Calculated properties

Calculations on silver on the zinc site (Ag_Zn) (next to 3 Au, 4 Pt and 5 Zn) in Pt-Au-Zn compound Pt2AuZn6 (C2/m) (substituted fraction x = 1/24) with DFT (PBEsol) yield a density of states within about 0.4 eV of the Fermi energy of 0.265 states/eV per atom.
Calculations on RhCo8S8 (I4/mmm) with OFR2 yield a density of states within about 0.4 eV of the Fermi energy of 0.460 states/eV per atom.
With WC, we obtain for the scandium platinum germanide ScPtGe (Pnma) a density of states within about 0.4 eV of the Fermi energy of 0.425 states/eV per atom.
With MS-PBEl, we obtain for tungsten on the scandium site (W_Sc) (next to 2 As and 3 S) in Sc8As4S3 (C2/m) (substituted fraction x = 1/16) a density of states within about 0.4 eV of the Fermi energy of 0.407 states/eV per atom.
With r2SCAN meta-GGA, we obtain for silver on the iridium site (Ag_Ir) in Ti-Ir-Al compound TiIr2Al (I4/mmm) (substituted fraction x = 1/16) a density of states within about 0.4 eV of the Fermi energy of 0.337 states/eV per atom.
With HSE06 hybrid DFT, we obtain for the Ru-Al compound RuAl6 (Cmcm) a density of states within about 0.4 eV of the Fermi energy of 0.222 states/eV per atom.
With DFT (PBEsol), we obtain for NiAg2Cu2Al5 (Cm) a density of states within about 0.4 eV of the Fermi energy of 0.244 states/eV per atom.
With r2SCAN meta-GGA, we obtain for a neutral palladium antisite on the indium site (Pd_In) in Rh-Pd-In compound RhPd2In4 (I4/mmm) (cell size N_atoms = 28) a density of states within about 0.4 eV of the Fermi energy of 0.427 states/eV per atom.
Calculations on a neutral hafnium antisite on the scandium site (Hf_Sc) in Sc-Hf-Pt compound ScHfPt6 (P4/mmm) (cell size N_atoms = 32) with HSE06 hybrid DFT yield a density of states within about 0.4 eV of the Fermi energy of 0.308 states/eV per atom.
Calculations on WPd6Zn (P4/mmm) with MS1 yield a density of states within about 0.4 eV of the Fermi energy of 0.453 states/eV per atom.
Calculations on Np4SO3 (Pm-3m) with LDA+U (remark: doubtful) yield a density of states within about 0.4 eV of the Fermi energy of 0.582 states/eV per atom, a spin polarization near the Fermi level of 36.28 % and an energy relative to the composition-weighted average of NpS and NpO in their Fm-3m forms of -32.74 meV/atom.
Calculations on lanthanum on the calcium site (La_Ca) (next to 3 Ag, 6 P and 3 Zn) in calcium silver zinc phosphide Ca3Ag2Zn2P4 (P-3m1) (substituted fraction x = 1/9) with DFT (PBEsol) yield a density of states within about 0.4 eV of the Fermi energy of 0.216 states/eV per atom.
With PBEsol+SOC, we obtain for CuIn (P4/mmm) a density of states within about 0.4 eV of the Fermi energy of 0.341 states/eV per atom.
Calculations on the Sr-La-Cu compound SrLa2Cu6 (P6/mmm) with AM05 yield a density of states within about 0.4 eV of the Fermi energy of 0.615 states/eV per atom.
With r2SCAN meta-GGA, we obtain for silicon on the aluminum site (Si_Al) (next to 2 Al and 6 Au) in La-Au-Al compound La2Au7Al3 (P2/m) (substituted fraction x = 1/6) a density of states within about 0.4 eV of the Fermi energy of 0.409 states/eV per atom.
With DFT (PBEsol), we obtain for rhodium on the ruthenium site (Rh_Ru) in Ru-Sn compound RuSn2 (I4/mcm) (substituted fraction x = 1/8) a density of states within about 0.4 eV of the Fermi energy of 0.615 states/eV per atom.
Calculations on the lutetium cobalt hydride LuCoH3 (Cmcm) with r2SCAN+rVV10 yield a density of states within about 0.4 eV of the Fermi energy of 0.209 states/eV per atom.
With DFT (PBEsol), we obtain for a sheet of niobium tungsten tin sulfide NbWSnS6 a density of states within about 0.4 eV of the Fermi energy of 0.347 states/eV per atom.
With DFT-LDA, we obtain for GaIn6Te6Se (Cm) a density of states within about 0.4 eV of the Fermi energy of 0.431 states/eV per atom.
Calculations on the potassium niobium tin oxide K2NbSnO6 (Fm-3m) with r2SCAN+SOC yield a density of states within about 0.4 eV of the Fermi energy of 0.490 states/eV per atom.
Calculations on a neutral S vacancy (next to 2 Mo and 1 Zr) in Zr2WMoS8 (Pmm2) (24-atom cell) with DFT-LDA yield a density of states within about 0.4 eV of the Fermi energy of 0.520 states/eV per atom.
With vdW-DF2, we obtain for Ni7Nb6 mu phase a density of states within about 0.4 eV of the Fermi energy of 1.150 states/eV per atom.
With DFT (PBEsol), we obtain for Ba substituting for Mg in MgRh2 (Fd-3m) (1 in 8) a density of states within about 0.4 eV of the Fermi energy of 0.970 states/eV per atom.
With DFT (PBEsol), we obtain for the V-Cr-Co compound V2CrCo (P4/mmm) a density of states within about 0.4 eV of the Fermi energy of 1.015 states/eV per atom, a spin polarization near the Fermi level of 16.63 % and a largest atomic spin magnetic moment of 0.748 Bohr magnetons.
Calculations on a neutral aluminum antisite on the ruthenium site (Al_Ru) in Mn-Ru-Ni-Al compound MnRuNiAl (F-43m) (cell size N_atoms = 32) with TASK yield a density of states within about 0.4 eV of the Fermi energy of 0.413 states/eV per atom, a spin polarization near the Fermi level of 44.44 %, a total spin moment per cell of 34.01 Bohr magnetons and a largest atomic spin magnetic moment of 3.820 Bohr magnetons.
Calculations on Al substituting for Zn (site 2 of 3) in Ca6Zn5Ga (C2/m) (1 in 15) with r2SCAN meta-GGA yield a density of states within about 0.4 eV of the Fermi energy of 0.547 states/eV per atom.
Calculations on a neutral zinc antisite on the palladium site (Zn_Pd) in Sr-Pd-Zn-Ga compound SrPdZnGa2 (I-4m2) (cell size N_atoms = 25) with r2SCAN meta-GGA yield a density of states within about 0.4 eV of the Fermi energy of 0.429 states/eV per atom.
With DFT-LDA, we obtain for IrRh2Al8 (P1) a density of states within about 0.4 eV of the Fermi energy of 0.339 states/eV per atom.
Calculations on a neutral Au vacancy (site 2 of 4) in Au8Cu4Bi (C2/m) (26-atom cell) with vdW-DF-C09 yield a density of states within about 0.4 eV of the Fermi energy of 0.352 states/eV per atom.
Calculations on niobium on the tantalum site (Nb_Ta) in Ta-Ni compound TaNi3 (P6_3/mmc) (substituted fraction x = 1/6) with optB88-vdW yield a density of states within about 0.4 eV of the Fermi energy of 0.534 states/eV per atom.
With HSE06 hybrid DFT, we obtain for indium on the molybdenum site (In_Mo) (site 2 of 2) in Mo3TaSe6Te2 (P-6m2) (doped with 16.7% indium) a density of states within about 0.4 eV of the Fermi energy of 0.281 states/eV per atom.
With r2SCAN meta-GGA, we obtain for the neutral tantalum self-interstitial (Ta_i) in TaHfSSe3 (P3m1) (cell size N_atoms = 24) a density of states within about 0.4 eV of the Fermi energy of 0.455 states/eV per atom.